DFT results

near-interface Ga dangling bond backed by three N, SiO2 on the polar faces of GaN, 0.7 Å into the GaN from interface 1, the Ga face, (0001), of GaN against SiO2, total charge 0, reaction: among the atoms of Ga-H + HCl, a step that breaks Ga-H and O-H and forms Ga-Cl and H-H
functional: HISS
remark: one path at one site in one model; a more direct path may be much lower; not checked against measurements
energy barrier from the initial state to the transition state: 0.47 eV
barrier height for the reverse reaction: 0.54 eV

A-lanthanum(III) oxide, vanadium on the La site, charge +1, spin 1/2, about Cs symmetry, nucleus: O with 1 V at 1.77 Å and 3 La at 2.61 to 2.72 Å, 1.77 Å from the atom with the most spin, mean of 2 alike
functional: DD-PBE0 on HSE06 geometries
isotropic part of the ¹⁷O hyperfine tensor: 4.17 MHz
uniaxial hyperfine constant b of the oxygen-17 nucleus (A∥ = a + 2b): -2.72 MHz
¹⁷O quadrupolar coupling constant CQ: 0.90 MHz
spin-up minus spin-down electron count in the atom's Voronoi cell: -0.015 electrons

clean β-Si3N4(0001) surface, Cl atom (bonded to Ta; Cl-Ta 2.22 Å) of intact adsorbed TaCl5, coverage 0.67 per nm²
functional: r2SCAN ΔSCF on r2SCAN+rVV10 geometries
remark: not checked against measurements; the surface is metastable, as it has a lower form; partly dissociated, with a bond stretched by over 18%
initial-state contribution to the Cl 2p3/2 core-level shift relative to Cl bonded to Ta in gaseous TaCl5, a mean over 5 such atoms: 1.01 eV

monoclinic zirconium oxide in P21/c, Cd on the Zr site (Cd_Zr), net spin 1 μB at charge -1 and 0 μB at charge -2
functional: DFT-HSE06
remark: one charge is never the lowest (negative U); such energies were too low in their lab check
vertical emission energy for radiative electron capture at charge state -1: 2.89 eV
vertical optical transition energy for electron ionization at q = -2: 5.17 eV

a-InGaZnO (In:Ga:Zn = 1:1:4), Ga atom (bonded to 4 O; 3.71 Å from the defect) at an O vacancy (charge 0; the missing O was bonded to 1 Ga and 2 Zn; nearest metals Ga at 1.5 Å, Zn at 1.7 Å, Zn at 2.2 Å, Zn at 3.1 Å and Zn at 3.2 Å)
functional: LAK on r2SCAN geometries
remark: such values missed their lab check; a learned potential made the glass
C_Q(⁷¹Ga): 14.7 MHz

amorphous-phase InGaZnO4, reaction Ga-O + CH3OH → Ga-OCH3 + H-O of one molecule with one Ga-O bond, at one 1.84 Å bond picked for a low transition state, with the attacked Ga bonded to 4 O, and the leaving O to 3 Ga at angles of 114° and 152° to the bond
functional: transition-state theory on r2SCAN+rVV10
remark: not checked against measurements; a learned potential made the glass; other bonds change too; includes the molecule's move from another atom, where it may react more easily; the attacked bond doesn't fully break; a higher saddle may lie on the way; no tunnelling or back reaction
common logarithm of the preexponential factor A in s⁻¹ (T = 25 °C, zero-point contribution included): 14.0
common logarithm of the preexponential factor A in s⁻¹ (T = 400 °C, zero-point contribution included): 13.1
common logarithm of the preexponential factor A in s⁻¹ (T = 900 °C, zero-point contribution included): 12.8

Si vacancy near the SiO2/SiC (4H) interface on the polar faces, structure model 3, 0.6 Å into the 4H-SiC from interface 1, the Si face, (0001), of 4H-SiC against SiO2, at a site bonded to 3 C + 1 O
functional: TASK
remark: one site in one model; includes a wider rearrangement of the stack; the same calculation in HSE06 missed its lab check
-2/-3 CTL referenced to the 4H-SiC VBM: 2.58 eV

Y at the Σ7 (321)/[-111] symmetric tilt GB in bcc Mo, one solute atom per 0.93 nm²
functional: RPBE
remark: the same calculation in r2SCAN missed its lab check
minimum segregation energy over all sites, relative to a substitutional site in bulk Mo (negative if bound): -1.74 eV

intermediate in the aqueous cleavage of the Ga-O bond of Ga(OH)2(H2O)-OGa(OH)2(H2O) (a cluster model of Ga2O3) by NH2OH (by its O), 3 further explicit waters, etchant at 1 mol/L, a path on which the metal first binds the new group; at this point: with the bond whole and a new group other than water on the metal
functional: B3LYP-D4/C-PCM
d(Ga–O) for the bond to the leaving group: 1.889 angstrom

TaCp(CO)4 adsorbed on N-terminated ε-TaN(10-11)
functional: detailed balance with unit sticking on rev-vdW-DF2
remark: this method missed its lab check on binding energies
log10(k_des/s⁻¹) at 200 °C: -20.4
log10(k_des/s⁻¹) at 300 °C: -13.4
log10(k_des/s⁻¹) at 400 °C: -8.4

a-InGaZnO (In:Ga:Zn = 4:1:1), In atom (bonded to 6 O at 2.11 to 2.47 Å), defect-free, quenched sample 7
functional: DFT-r2SCAN
remark: such values missed their lab check, which had only other elements; a learned potential made the glass
indium-115 quadrupolar coupling C_Q: 170 MHz
η (EFG): 0.77

reaction Mo(N(CH3)2)2* → Mo(CH3NCH2)(N(CH3)2)* + H* on Si-terminated Mo5Si3(110)
functional: r2SCAN+rVV10//rev-vdW-DF2
remark: this method puts whole depositions too far uphill
energy change of the surface reaction, each species adsorbed on its own: -0.48 eV

3C-gallium monophosphide, Ga self-interstitial (Ga_i), net spin 1 μB at charge 0 and 0 μB at charge -1
functional: DD-r2SCAN
remark: one charge is never the lowest (negative U); such values missed their lab check
reorganization energy in charge state 0, from the optimized geometry of charge state -1: 0.22 eV
Huang–Rhys factor on the q = 0 potential energy surface, starting from the q = -1 structure: 16
effective phonon frequency ħΩ for charge state 0 in the 0/-1 configuration coordinate diagram: 13 meV
reorganization energy in charge state -1, from the optimized geometry of charge state 0: 0.32 eV
Huang–Rhys factor on the q = -1 potential energy surface, starting from the q = 0 structure: 19
effective phonon frequency ħΩ for charge state -1 in the 0/-1 configuration coordinate diagram: 16 meV

TS1 of aqueous Si-N scission by HF2⁻ (silicon nitride modeled as the cluster Si(NH2)3-NH2), 4 further explicit waters, etchant at 1 mol/L, associative path; at this point: Si-F forms
functional: B3LYP-D4/C-PCM
d(Si–N) for the bond to the leaving group: 1.845 angstrom
imaginary-mode frequency νi (magnitude): 158 cm-1
interatomic distance r(Si-F) for the developing bond: 2.371 angstrom
angle between the incoming and leaving groups at the reaction center: 76 degrees

one Br atom on free-standing graphene with a divacancy whose 4 rim atoms each carry one H
functional: r2SCAN+rVV10
remark: r2SCAN+rVV10 missed the one such barrier measured; the atom probably desorbs more easily than it passes
activation barrier for migration from the landing site through the 2D layer: 4.47 eV

gas-phase protolysis Pt(CH3)3Cp + N2H4 → Pt(NH2NH)(CH3)3 + CpH
functional: transition-state theory with Eckart tunneling on r2SCAN-D4//ωB97X-D3(BJ)
remark: the same calculation in ωB97M-V missed its lab check on rates
log₁₀ of the rate coefficient in cm³ molecule⁻¹ s⁻¹ at 100 °C in the high-pressure limit: -25.8
log₁₀ of the rate coefficient in cm³ molecule⁻¹ s⁻¹ at 200 °C in the high-pressure limit: -22.7
log₁₀ of the rate coefficient in cm³ molecule⁻¹ s⁻¹ at 300 °C in the high-pressure limit: -21.3
log₁₀ of the rate coefficient in cm³ molecule⁻¹ s⁻¹ at 400 °C in the high-pressure limit: -20.3